First-principles data

transition-state theory on rev-vdW-DF2//r2SCAN+rVV10 gives the reaction Hf(NMe2)4 → Hf(NMe2)3* + NMe2* (Hf(NMe2)4 = tetrakis(dimethylamido)hafnium) at a full inhibitor layer of butanethiol (bound by BuSH → C4H9S* + H*; 0.8 per nm²) on pristine amorphous HfO2 (1.19 nm² supercell, gas pressure 10 Pa) (remark: not checked against measurements; an unconfirmed saddle; one patch of a glass that a learned potential made; the product can fall back, so it assumes a further step that takes 1 s; with estimated vibrations) a log10 of the net rate per site in s⁻¹, ignoring competing reactions (150 °C) of -9.3, a log10 of the net rate per site in s⁻¹, ignoring competing reactions (250 °C) of -7.4 and a log10 of the net rate per site in s⁻¹, ignoring competing reactions (350 °C) of -6.1. rev-vdW-DF2//r2SCAN+rVV10 predicts that the reaction [C7H8N]* + MoO2Cl2 → Cl* + [C7H8N]MoO2Cl at a full inhibitor layer of p-toluidine (bound by toluidine → C7H8N* + ½ H2; 5.6 per nm²) on pristine (100) surface of TiN (simulation cell cross-section 1.78 nm²) (remark: not checked against measurements; other bonds change too; the top may be a constrained point on the way into the layer) has a transition-state energy (relative to the separated reactants) of 4.78 eV.